1. the reaction Ni(Me-amd)* → Ni* + Me-amd* on Si-terminated NiSi2(111) precovered with 5.2 CH3 per nm², 1.15 nm² cell, Me-amd: N,N'-dimethylacetamidinate: RPBE//rev-vdW-DF2 (remark: the barrier may be too high, as the path starts above the reactants' lowest state; the saddle has no imaginary mode on a rigid slab) activation energy from the adsorbed reactant 1.55 eV, activation energy of the reverse reaction from the separately adsorbed products 1.13 eV, transition-state destabilisation relative to the clean surface, both energies referenced to the gas (positive = less stable) 1.27 eV
2. reaction Rh(cod)(Cp)* → Rh(cod)* + (Cp)* on Rh(211) precovered with 7.9 NH per nm², 1.78 nm² cell, cod: 1,5-cyclooctadiene: RPBE//rev-vdW-DF2 (remark: the reactant is unbound in this method, so this means little) activation energy from the adsorbed reactant 3.55 eV
3. reaction Hf(NH2)CpCl3* → HfCp(NH)Cl3* + H* on Hf/N-terminated HfN(100): rev-vdW-DF2 (remark: this method missed its lab check) activation energy from the adsorbed reactant 1.00 eV
4. reaction Ir(EtCp)(cod)* → Ir(EtCp)* + cod* on Ir(111) precovered with 3.7 CO per nm², 1.61 nm² cell, cod: 1,5-cyclooctadiene: optB88-vdW//rev-vdW-DF2 (remark: the same calculation in rev-vdW-DF2 missed its lab check on clean surfaces' barriers; the barrier may be too high, as the path starts above the reactants' lowest state; a lower path, on which other bonds change too, may exist; DFT didn't follow the whole path) activation energy from the adsorbed reactant 1.93 eV, transition-state energy relative to the gas-phase reactant 0.26 eV
5. reaction Mo(HN(CH3)2)(N(CH3)2)3(NH2)* → Mo(N(CH3)2)3(NH2)* + HN(CH3)2* on Mo/N-terminated β-Mo2N(001): RPBE//rev-vdW-DF2 (remark: the barrier may be too low, as DFT didn't follow the whole path) activation energy from the adsorbed reactant 0.37 eV
6. surface reaction CH2NH* → CHNH* + H* on aluminum-terminated D023-ZrAl3(110): rev-vdW-DF2 (remark: this method missed its lab check) activation energy from the adsorbed reactant 0.74 eV, transition-state energy relative to the gas-phase reactant -1.06 eV
7. the reaction Cu(hfac)(cod)* → Cu(cod)* + hfac* on Al-terminated θ-CuAl2(001) precovered with 1.6 hfac per nm², 1.83 nm² cell, cod: 1,5-cyclooctadiene, hfac: hexafluoroacetylacetonate: rev-vdW-DF2 (remark: this method missed its lab check on clean surfaces' barriers; the surface itself rearranges; the layer rearranges into a higher form than its reference, and a lower one may exist; an adsorbed state may be short-lived; it may split as it lands; the barrier may be far too high, as the path may not begin at the reactant's lowest pose) activation energy from the adsorbed reactant 1.05 eV
8. the reaction Ni(CH2CHCH2)2* → Ni(CH2CHCH2)(CH2CHCH)* + H* on Al/Ni-terminated NiAl(110) precovered with 2.1 CH3CH(CH2)CH3 per nm², 0.94 nm² cell: rev-vdW-DF2 (remark: this method missed its lab check on clean surfaces' barriers) activation energy from the adsorbed reactant 0.43 eV, transition-state energy relative to the gas-phase reactant -0.48 eV, transition-state destabilisation relative to the clean surface, both energies referenced to the gas (positive = less stable) -0.16 eV